Simulation summary

clean (0001) surface of ruthenium, reaction acetone → C3H5O* + H* (by C-H scission), 1.01 nm² periodic slab, gas held at 10 Pa by transition-state theory on r2SCAN+rVV10 (remark: this method missed its lab check on sticking probabilities; assumes that the H is carried off) -> log10 of the site-normalised net rate (s⁻¹) at 150 °C, parallel reactions not considered 4.5, log10 of the site-normalised net rate (s⁻¹) at 250 °C, parallel reactions not considered 4.5, log10 of the site-normalised net rate (s⁻¹) at 350 °C, parallel reactions not considered 4.4, log10 of the site-normalised net rate (s⁻¹) at 450 °C, parallel reactions not considered 4.4
amorphous SiO2 with 4.1 OH per nm², reaction [C2H3O2]* + RuCp2 → C5H5* + [C2H3O2]Ru(C5H5) (RuCp2 = bis(cyclopentadienyl)ruthenium) at a full inhibitor layer of acetic acid (bound by AcOH + OH* → C2H3O2* + H2O; 3.4 per nm²), 1.45 nm² cell, gas at 10 Pa by transition-state theory on optB88-vdW//r2SCAN+rVV10 (remark: not checked against measurements; from a constrained structure, not a true saddle; one patch of a glass that a learned potential made; the separated products may be too high; the slab has a lower form; with estimated vibrations) -> log10 of the site-normalised net rate (s⁻¹) at 150 °C, parallel reactions not considered -35.5, log10 of the site-normalised net rate (s⁻¹) at 250 °C, parallel reactions not considered -28.9, log10 of the site-normalised net rate (s⁻¹) at 350 °C, parallel reactions not considered -24.4
amorphous HfO2 with 6.7×10¹⁴ OH/cm², reaction [C6H6N]* + HfCp2Cl2 → Cl* + [C6H6N]Hf(C5H5)2Cl (HfCp2Cl2 = dichlorobis(cyclopentadienyl)hafnium) at a full inhibitor layer of aniline (bound by aniline + OH* → C6H6N* + H2O; 4.2 per nm²), 1.19 nm² periodic slab, gas held at 10 Pa by transition-state theory on rev-vdW-DF2//r2SCAN+rVV10 (remark: not checked against measurements; one patch of a glass that a learned potential made; with estimated vibrations) -> log10 of the site-normalised net rate (s⁻¹) at 150 °C, parallel reactions not considered -21.2, log10 of the site-normalised net rate (s⁻¹) at 250 °C, parallel reactions not considered -17.2, log10 of the site-normalised net rate (s⁻¹) at 350 °C, parallel reactions not considered -14.5
amorphous Al2O3 with 7.2×10¹⁴ OH/cm², reaction O-H* + MoOF4 → O-MoOF3* + HF at a full inhibitor layer of (dimethylamino)trimethylsilane (bound by SiMe3(NMe2) + H* → SiC3H9* + C2H7N; 2.7 per nm²), less one molecule per cell,, 1.11 nm² periodic slab, gas held at 10 Pa by transition-state theory on rev-vdW-DF2//r2SCAN+rVV10 (remark: not checked against measurements; one patch of a glass that a learned potential made; the slab has a lower form; with estimated vibrations) -> log10 of the site-normalised net rate (s⁻¹) at 250 °C, parallel reactions not considered 4.2, log10 of the site-normalised net rate (s⁻¹) at 400 °C, parallel reactions not considered 3.6, log10 of the site-normalised net rate (s⁻¹) at 550 °C, parallel reactions not considered 3.0